First-principles data

[r2SCAN ΔSCF on r2SCAN+rVV10 geometries] amorphous Al₂O₃ with 7.2 OH groups/nm², surface Al atom (bonded to 4 O, and to O of the adsorbate; 3.2 Å below the adsorbate-free surface's top heavy atom; one of 2 alike) beside reacted MeCHO (bonded to the surface, from which H2O came loose), θ = 0.90 nm⁻² (remark: one small patch, and a learned potential made the glass; the surface is metastable, as it has a lower form; its calibration, in a metal, may not carry over; other products may be lower): Al 2p3/2 XPS binding energy referred to the vacuum level of the surface before adsorption and calibrated to a single measured peak = 79.72 eV